{"compound": "Ba2Pd3PtTl2In2", "space_group": "P-4m2", "system": "(102) surface", "method": "DFT (r2SCAN)", "E_surf [J m⁻²]": 0.75}
{"compound": "orthorhombic radium carbonate (RaCO3)", "space_group": "Pnma, no. 62", "system": "(101) slab", "method": "r²SCAN+rVV10", "E_surf [J m⁻²]": 0.51}
{"compound": "rhombohedral Hf2 N5 Sc1 Sr1 Y1 (0001)", "space_group": "R3m, no. 160", "method": "DFT (r2SCAN)", "E_surf [J m⁻²]": 1.18}
{"compound": "tetragonal Ag2 S4 Ti1 Zn1 (112)", "space_group": "I-4, no. 82", "method": "DFT (r2SCAN)", "E_surf [J m⁻²]": 0.49}
{"compound": "rhombohedral Ca2 Mg1 Mo1 O6 (0001)", "space_group": "R3, no. 146", "method": "DFT (r2SCAN)", "E_surf [J m⁻²]": 1.16}
{"compound": "Mg3Ta5Si4N14", "space_group": "P3m1", "system": "(0001) surface", "method": "DFT (r2SCAN)", "E_surf [J m⁻²]": 0.04}
{"compound": "rhombohedral Al1 Hf2 W3 (20-25)", "space_group": "R-3m, no. 166", "method": "DFT (r2SCAN)", "E_surf [J m⁻²]": 2.81}
{"compound": "rhombohedral As1 La3 Se3 (01-12)", "space_group": "R3c, no. 161", "method": "DFT (r2SCAN)", "E_surf [J m⁻²]": 0.76}
{"compound": "cubic Co2 Fe1 Si1 (210)", "space_group": "Fm-3m, no. 225", "method": "DFT (r2SCAN)", "E_surf [J m⁻²]": 2.68}
{"compound": "Y2GeO5", "space_group": "C2/c", "system": "(11-1) surface", "method": "DFT (r2SCAN)", "E_surf [J m⁻²]": 1.19}
{"compound": "rhombohedral Li2 Mg1 Ni3 O8 (10-14)", "space_group": "R-3m, no. 166", "system": "no spin", "method": "DFT (r2SCAN)", "remark": "may be polar", "E_surf [J m⁻²]": 1.83}
{"compound": "tetragonal Ga3 Ir3 Mn1 Pt1 (112)", "space_group": "I41/amd, no. 141", "method": "DFT (r2SCAN)", "E_surf [J m⁻²]": 1.48}